{"compound": "HgCd2S2Te", "space_group": "P3m1", "method": "Stillinger-Weber (force field)", "bulk modulus B_0 [GPa]": 54}
{"compound": "In3GaSbPAs2", "space_group": "Cm", "method": "LDA", "bulk modulus B_0 [GPa]": 59}
{"compound": "YGa3O6", "space_group": "R3", "method": "r²SCAN", "bulk modulus B_0 [GPa]": 191}
{"compound": "VPdGa", "space_group": "P-62m", "method": "GGA-PBEsol", "bulk modulus B_0 [GPa]": 180}